Simulation summary

Crystal; System; Functional; Shortest Ru–N bond length, q = +2 [Å]; Magnitude of the Ru displacement from its lattice site for defect charge +2 [Å]; Shortest Ru–N bond length, q = +1 [Å]; Magnitude of the Ru displacement from its lattice site for defect charge +1 [Å]; Shortest Ru–N bond length, q = 0 [Å]; Magnitude of the Ru displacement from its lattice site for defect charge 0 [Å]
h-BN; Ru atom occupying a B lattice site; DD-RSH-CAM; 1.81; 1.04; 1.84; 1.10; 1.89; 1.15